{"formula": "Sr2Pb2BiAs2Cl3", "sg": "Cm", "xc": "HSE06", "remark": "doubtful: it includes the strain energy of another functional's geometry", "energy of mixing ΔE_mix (reference states: Sr₂Pb₂As₃Cl₃ and Sr₂Pb₂Bi₃Cl₃, both in space group Cm) [meV per atom]": -9.381}